DFT results

rhombohedral Hf₂WTiC₄(112̄0) slab [#160], thickness t = 4.7 Å by HSE12s → density of states within about 0.2 eV of the Fermi energy 0.313 states/eV per atom
Pb₃Sn₂Se₅, slab cut parallel to the (010) plane, ≈9-Å-thick layer, film plane {100} in the underlying cubic frame, outermost Sn exchanged for Mg by GGA-PBEsol → average nearest-neighbor distance 2.870 Å, thickness d from the bottommost to the topmost atom 6.027 Å, nearest-neighbour distance from a substitution site to the rest of the slab 2.679 Å
fluorite-type AuAl₂ by r2SCAN+SOC → calculated band gap 0.00 eV [expt.: band gap 0 eV (a metal, no gap)]
tetragonal MnFeAl₂(100) slab [#119], thickness t = 5.4 Å by TASK → magnetization M 1.56 Bohr magnetons per atom
TlYbS2 [R-3m], neutral H interstitial, 28-atom cell, from the pure elements by PET-OMat-S (machine-learned potential) (remark: doubtful: it relaxed to a cell whose proportions differ from the given one's by over 8%) → E_f 1.49 eV
orthorhombic ordered TiSi₀.₅Ge₁.₅ [#21], neutral V_Ge (10-fold site), 36-site supercell, all Δμ = 0 relative to the elemental phases by HSE (remark: doubtful: it includes the strain energy of another functional's geometry) → E_f 1.72 eV
TiMnIrZn [F-43m], (110) surface, 4.2 Å film by PBEsol+SOC (remark: doubtful) → work function Φ 4.22 eV
tetragonal BaTaRuAs₂ [#119], Ge_As, 1 out of 10 by r2SCAN+SOC (remark: doubtful: it includes the strain energy of another functional's geometry) → energy of substitution 0.81 eV
CePd2Al2In6 [C2/m] by PET-OMat-S (machine-learned potential) → heat of formation -0.35 eV atom⁻¹
cubic Mg₃Ga [#221] by HISS → density of states within about 0.2 eV of the Fermi energy 0.328 states/eV per atom, mean Fermi velocity ⟨v_F⟩ 11.56 10⁵ m/s
WCo2Ni [I-4m2] by SevenNet-0 (machine-learned potential) → heat of formation -0.15 eV atom⁻¹
orthorhombic K₂AgSb [#63], Se_Sb, doped with 12.5% selenium by r²SCAN → lattice constant a 10.39 Å, cell length b 8.352 Å, c 6.236 Å, average bond length at the dopant site (2 nearest neighbors) 2.683 Å, volumetric strain based on volume per atom -1.208 %